Simulation summary

r2SCAN+rVV10 predicts that a gain peak (mostly the antisymmetric C-H stretch of CH3 bonded to N; the lower in wavenumber of 2 such) in the infrared difference spectrum (after less before, reacting groups only, field normal to the surface, 20 cm-1 line width) of the step Hf-O-H* + Zr(NMe2)4 → Hf-O-Zr(NMe2)3* + HNMe2 (earlier: HfCl4 binds at O-H and loses Cl as HCl, then H2O replaces the grafted group's Cl with OH, releasing HCl (three times)) on α-cristobalite SiO2(101) with 4.9 single silanols per nm² (1.6 nm² cell) (remark: such values missed their lab check in r2SCAN+rVV10; the product may have lower forms) has a ν̃_harm of 2974 1/cm.